DFT results

Crystal, Symmetry, Case, Method, Result
orthorhombic MgSiP2 (magnesium silicon phosphide), "Pna2_1, #33", -, "HSE06 with spin-orbit coupling where it matters, at 300 K", "m*_DOS,h (HSE06) 0.78 mₑ"
CaTiSiO5, C2/c, (100) surface, r2SCAN meta-GGA, ionization potential 6.9 eV
rhombohedral Sc2GeTe4, "R-3m, #166", -, r2SCAN+rVV10, incompressibility 34 GPa
tetragonal La4Ga2O, "I4/mmm, #139", (001) facet, r2SCAN meta-GGA, vacuum work function 2.4 eV
hexagonal MgPt2Si, "P6_3/mmc, #194", (11-22) facet, r2SCAN meta-GGA, vacuum work function 4.4 eV
orthorhombic Pd5Au4Al, "Cmmm, #65", (100) facet, DFT (PBEsol), surface formation energy 1.6 J/m2
GeSe2, Fdd2, -, "an optimally tuned hybrid (PBE-based, with a spin-orbit correction)", calculated optimally tuned hybrid-functional separation between the lowest direct gap and the fundamental gap 0.03 eV
cubic BaAuSb, "F-43m, #216", (210) facet, r2SCAN meta-GGA, surface formation energy 0.2 J/m2